Calculated properties

| Crystal | Case | Method | Remark | Result |
|---|---|---|---|---|
| amorphous In-Zn oxide (In:Zn = 1:1) | Zn atom (bonded to 4 O; 2.71 Å from the defect) at an O vacancy holding one H (charge +1; as H on metal; the missing O was bonded to 1 In and 3 Zn; nearest metals Zn at 1.9 Å, Zn at 2.0 Å, Zn at 2.1 Å, Zn at 2.7 Å and In at 3.0 Å) | HSE06 on r2SCAN geometries | such values missed their lab check; a learned potential made the glass; includes a lasting rearrangement of the glass; the sign means little, as η is near 1 | QCC C_Q for Zn-67 -20.4 MHz |
| amorphous InGaZnO4 | Zn atom (bonded to 5 O; 3.97 Å from the defect) at interstitial H (charge -1; as H on metal; nearest metals Ga at 1.6 Å, Ga at 2.6 Å, In at 2.7 Å, Zn at 2.9 Å and Ga at 3.0 Å) | HSE06 on r2SCAN geometries | such values missed their lab check; a learned potential made the glass; usually not the lowest form at this charge | QCC C_Q for Zn-67 -25.9 MHz |
| amorphous In-Ga-Zn-O (In:Ga:Zn = 2:1:2) | Zn atom (bonded to 4 O; to 5 O without the defect; 2.87 Å from the defect) at interstitial H (charge +1; as a hydroxyl; nearest metals Ga at 2.3 Å, Zn at 2.5 Å, In at 2.5 Å, Ga at 2.6 Å and Zn at 2.9 Å) | DFT (r2SCAN) | such values missed their lab check; a learned potential made the glass | QCC C_Q for Zn-67 21.3 MHz; quadrupole asymmetry parameter η 0.30 |
| indium zinc oxide (amorphous, 1 In per 3 Zn) | Zn atom (bonded to 4 O; 3.03 Å from the defect) at an O vacancy holding one H (charge +1; as H on metal; the missing O was bonded to 2 In and 2 Zn; nearest metals Zn at 1.8 Å, Zn at 2.3 Å, In at 2.5 Å, In at 2.6 Å and Zn at 2.8 Å) | DFT (r2SCAN) | such values missed their lab check; a learned potential made the glass | QCC C_Q for Zn-67 20.9 MHz; quadrupole asymmetry parameter η 0.30 |
| amorphous In-Ga-Zn-O (In:Ga:Zn = 1:1:4) | Zn atom (with a share of the trapped electrons; neighbours O at 2.00, 2.01 and 2.03 Å; nearest metal Zn at 2.58 Å; 3.85 Å from the defect) at interstitial H (charge -1; as a hydroxyl; nearest metals Zn at 2.5 Å, In at 2.5 Å, Zn at 2.6 Å, Zn at 2.6 Å and In at 2.7 Å) | DFT (r2SCAN) | such values missed their lab check; a learned potential made the glass; it may ionize in a larger cell; metals trap two of the electrons, and in HSE06 such forms are almost never as stable as charge +1; includes a lasting rearrangement of the glass | QCC C_Q for Zn-67 -14.3 MHz; quadrupole asymmetry parameter η 0.45 |
| amorphous In-Ga-Zn-O (In:Ga:Zn = 3:1:1) | Zn atom (bonded to 4 O; to 5 O without the defect; 2.08 Å from the defect) at an O vacancy (charge 0; the missing O was bonded to 2 In and 1 Zn; nearest metals In at 2.0 Å, Zn at 2.1 Å, In at 2.6 Å, In at 2.7 Å and Ga at 3.4 Å) | LAK on r2SCAN geometries | such values missed their lab check; a learned potential made the glass; it may ionize in a larger cell | QCC C_Q for Zn-67 -14.3 MHz |
| amorphous In-Ga-Zn-O (In:Ga:Zn = 4:2:3) | Zn atom (bonded to 4 O at 1.97 to 2.07 Å), defect-free, quenched sample 5 | r2SCAN with semicore states | such values missed their lab check; a learned potential made the glass | QCC C_Q for Zn-67 -9.8 MHz |
| amorphous Ga-Zn oxide (Ga:Zn = 1:2) | Zn atom (bonded to 4 O; 3.62 Å from the defect) at an O vacancy holding one H (charge -1; as H on metal; the missing O was bonded to 2 Ga and 1 Zn; nearest metals Ga at 1.6 Å, Ga at 1.7 Å, Zn at 2.1 Å, Zn at 2.6 Å and Zn at 3.5 Å) | DFT (r2SCAN) | such values missed their lab check; a learned potential made the glass; metals trap two of the electrons, and in HSE06 such forms are almost never as stable as charge +1 | QCC C_Q for Zn-67 30.9 MHz; quadrupole asymmetry parameter η 0.75 |